First-principles data

We ran DFT-r2SCAN on Y2Rh5InAl2 (space group P4/mbm) and found that its ωp is 3.56 eV, its vF,rms is 4.51 ×10⁵ m/s, its resistivity–mean free path product (ρλ) is 18.4 ×10⁻¹⁶ Ω m², its minimum plasma energy ħω_p is 2.48 eV, its Drude plasma energy (maximum over directions) is 5.07 eV and its product of resistivity and electron mean free path along the most favourable axis is 9.79 ×10⁻¹⁶ Ω m².
When LiPuBr6 (space group C2/m) is calculated with r2SCAN+rVV10 shifted to the HSE06 gap, the calculated absorption onset relative to the band gap is 0.16 eV, the optical absorption edge at 10 μm⁻¹ (direct transitions only) is 1.66 eV, the coefficient of direct absorption for 589 nm light is 9.0 per μm and the ideal solar cell efficiency for a 0.5 μm thick absorber with direct absorption only is 28.4 %.